| crystal | symmetry | method | result |
|---|---|---|---|
| LuAu4 | I4/mmm | r²SCAN | lowest zone-centre optic mode frequency (negative when imaginary) -32.95 cm-1 |
| Ba1 Ca3 Pd1 | Pm-3m | GGA-PBEsol | lowest zone-centre optic mode frequency (negative when imaginary) 40.10 cm-1; electron-phonon coupling parameter 0.270; conduction-electron mean free path at room temperature 6.361 nm |